DFT results

## Ti₃Zn (P6₃/mmc)
TM results
D(E) averaged from about 0.2 eV below to about 0.2 eV above EF: 1.426 states/eV per atom

## LaCoAl (C2/m)
r2SCAN results
D(E) averaged from about 0.2 eV below to about 0.2 eV above EF: 0.632 states/eV per atom
ρ0λ averaged over transport directions: 21.20 10⁻¹⁶ Ω m²

## LaNiCuGa (R3m), +1.5% uniaxial strain parallel to [11̄00]
LDA results
D(E) averaged from about 0.2 eV below to about 0.2 eV above EF: 0.683 states/eV per atom
average electron speed at the Fermi level: 4.080 10⁵ m/s

## ditantalum carbide (P3̄1m)
r²SCAN+SOC results
D(E) averaged from about 0.2 eV below to about 0.2 eV above EF: 0.291 states/eV per atom

## LaPtSi₂ (R3̄m)
AM05 results
D(E) averaged from about 0.2 eV below to about 0.2 eV above EF: 0.377 states/eV per atom
average electron speed at the Fermi level: 5.715 10⁵ m/s

## Sc2ZnSb (Amm2)
r2SCAN results
D(E) averaged from about 0.2 eV below to about 0.2 eV above EF: 0.684 states/eV per atom
average electron speed at the Fermi level: 3.395 10⁵ m/s
free-carrier plasma energy averaged over all directions: 3.240 eV
ρ0λ averaged over transport directions: 17.32 10⁻¹⁶ Ω m²

## Y3PSe2 (P-3m1)
MS2 results
D(E) averaged from about 0.2 eV below to about 0.2 eV above EF: 0.393 states/eV per atom

## Rh₃ZnGa₂ (P4/mmm)
HSE06 results
D(E) averaged from about 0.2 eV below to about 0.2 eV above EF: 0.170 states/eV per atom
Hill shear modulus: 97.09 GPa
Young's modulus (Voigt–Reuss–Hill average): 251.5 GPa
single-crystal elastic constant C11: 326.2 GPa
single-crystal elastic constant C12: 151.7 GPa
single-crystal elastic constant C13: 142.4 GPa

## Nb₂Ga (P6̄2m)
r²SCAN-L results
D(E) averaged from about 0.2 eV below to about 0.2 eV above EF: 0.641 states/eV per atom

## Pb₄GeSn₃ (Amm2)
rev-vdW-DF2 results
D(E) averaged from about 0.2 eV below to about 0.2 eV above EF: 0.215 states/eV per atom

## Be₅Zr (P6/mmm)
PBEsol results
D(E) averaged from about 0.2 eV below to about 0.2 eV above EF: 0.285 states/eV per atom
free-carrier plasma energy averaged over all directions: 3.435 eV
basal-plane Drude plasma energy ħω_p: 3.397 eV
c-axis unscreened plasma energy: 3.509 eV
ρ0λ averaged over transport directions: 19.75 10⁻¹⁶ Ω m²
product of resistivity and electron mean free path in the ab plane: 20.05 10⁻¹⁶ Ω m²

## Y₂Al (I4/mcm)
r²SCAN+rVV10+SOC results
D(E) averaged from about 0.2 eV below to about 0.2 eV above EF: 1.356 states/eV per atom

## Ta₂Zr₂GeSi (P4mm)
PBEsol results
D(E) averaged from about 0.2 eV below to about 0.2 eV above EF: 0.662 states/eV per atom

## InSn₂ (Fmmm)
vdW-DF-cx results
D(E) averaged from about 0.2 eV below to about 0.2 eV above EF: 0.506 states/eV per atom
average electron speed at the Fermi level: 11.81 10⁵ m/s

## Ti₇Ge (Pm3̄)
r2SCAN results
D(E) averaged from about 0.2 eV below to about 0.2 eV above EF: 1.492 states/eV per atom
Hill shear modulus: 30.13 GPa
Young's modulus (Voigt–Reuss–Hill average): 83.24 GPa
single-crystal elastic constant C11: 163.1 GPa
single-crystal elastic constant C12: 93.71 GPa
single-crystal elastic constant C44: 27.42 GPa

## Sr₂AuSb (P4/mmm)
HSE06 results
D(E) averaged from about 0.2 eV below to about 0.2 eV above EF: 0.247 states/eV per atom
average electron speed at the Fermi level: 7.524 10⁵ m/s